DFT results

Q: What does r²SCAN molecular dynamics give for the recoil ejection of S from the surface of bare zinc-blende ZnS(110) (kick along the outward normal to the S atom, which has 4 S-Zn bonds to the surface and lies 2.05 Å below the highest atom, 1.22 nm² cell at 0 K, one trajectory after a recoil of 10.14 eV)?
A: The vertical rise Δz of S at 72.05 fs is 3.57 Å, the vertical rise Δz of S at 85.91 fs is 4.02 Å, the vertical rise Δz of S at 103.64 fs is 4.55 Å, the vertical rise Δz of S at 122.66 fs is 5.08 Å, the vertical rise Δz of S at 139.52 fs is 5.51 Å and the vertical rise Δz of S at 160.83 fs is 6.01 Å.